- AgRu2P3 in #36: r²SCAN+rVV10 volume per atom 15 Å3/atom
- MnInSi in Pnma: r2SCAN volume per atom 18 Å3/atom
- Hf2N2Se in Immm: QSGW minimum direct band gap (QSGW) 3.84 eV
- FeCo3 in Fm-3m: a search for other structures (r²SCAN, from learned potentials' guesses) energy difference E(lowest other structure found) − E(crystal) -20 meV/atom
- MoLaN3 in #99: r2SCAN formation energy per atom -1.1 eV/atom
- MnLiF3 in #161, (11-20) face: r²SCAN+U E_vac − E_VBM 6.5 eV
- AlFeNbLi in #216: r2SCAN volume per atom 14 Å3/atom
- AlSbSiO6 in P312: r²SCAN+rVV10 calculated Eg^dir 2.97 eV
- CuMnF4 in P21/c: r2SCAN magnetic moment 0.7 Bohr magnetons per atom
- VCrCoCaSe6 in #2: r2SCAN volume per atom 22 Å3/atom
- Ga5BiP4 in Pm: r²SCAN+rVV10 formation energy per atom -0.4 eV/atom
- SiSe in #138: r²SCAN+rVV10 volume per atom 27 Å3/atom